Computed values

Q: What does harmonic transition-state theory on rev-vdW-DF2 give for Ta(CH3)Cl_ads → Ta(CH3)_ads + Cl_ads on silicon-terminated TaSi2(10-12) (remark: this method missed its lab check on barriers)?
A: The base-10 logarithm of the forward reaction rate constant in s⁻¹ at 200 °C is 6.2, the base-10 logarithm of the forward reaction rate constant in s⁻¹ at 300 °C is 7.5, the base-10 logarithm of the forward reaction rate constant in s⁻¹ at 400 °C is 8.5 and the log10 of the site-normalized backward rate constant in s⁻¹ at unit coverages, 300 °C is 9.5.

Task: estimate the DFT-PBEsol result for vacancy-compensated Co-doped Pca2₁ HfO2, Co on 6.25% of cation sites and vacancies on 3.12% of O sites (zero pressure, one Hf30Co2O62 SQS).
Answer: mean static dielectric constant at fixed strain 22.1, clamped static relative permittivity along a (long axis) 19.8, b-axis static k value at fixed strain 23.4 and static k value along the polar c axis at fixed strain 23.2